First-principles data

## AgCuNiSn (P2_1/m)
hybrid DFT (HSE06) results
remark: doubtful: it includes the strain energy of another functional's geometry
formation enthalpy: 0.0 eV atom⁻¹

## Cd3S5Zn2 (Imm2), (100) slab, 7.9 Å film
DFT-PBEsol results
E_vac − E_CBM: 4.1 eV

## HfLu2N4Sc (Cmmm)
PET-OMat-S (machine-learned potential) results
volume per atom: 12 Å³ per atom

## BaO4SrV (Cmcm)
vdW-DF results
average DOS within approximately ±0.4 eV of the Fermi level: 0.322 states/eV per atom
spin polarization near the Fermi level: 81.98 %
maximum local spin moment: 0.806 μB

## H4K2Pt (P4_2/mnm), (100) slab, 5.6 Å film
hybrid DFT (HSE06) results
VBM depth below vacuum: 5.5 eV

## AlISe (C2/m), P at the Se position (PSe), 1 in 12
HSE06+D3(BJ) results
calculated largest energy gap near the Fermi level: 2.698 eV
calculated energy gap between occupied and unoccupied states: 0.000 eV

## PtSe2 (R-3m), two-dimensional structure, 5 layers
DFT (r2SCAN) results
calculated minimum direct band gap: 0.923 eV

## PtS4V (C2/m), two-dimensional structure, 1 layer
HSE06+D3(BJ) results
maximum local spin moment: 1.207 μB

## Ag2Ca3Ge4 (C2/m)
DFT-PBEsol results
separation of the closest pair of atoms: 2.528 Å

## Ni4Pd3PtSi8 (Pm), neutral vacancy on the Si sublattice (VSi) (site 5 of 6), 32-atom cell
OFR2 results
average DOS within approximately ±0.4 eV of the Fermi level: 0.266 states/eV per atom

## rhombohedral perovskite CoLaO3, neutral vacancy on the La sublattice (VLa), 40-atom cell
r2SCAN+rVV10 results
remark: doubtful: the moment doesn't fit the electron count, so bands are partly filled on this k-mesh
total spin magnetic moment of the cell: 16.12 μB
maximum local spin moment: 1.828 μB

## RhPt (I41/amd)
rev-vdW-DF2 results
average DOS within approximately ±0.4 eV of the Fermi level: 1.597 states/eV per atom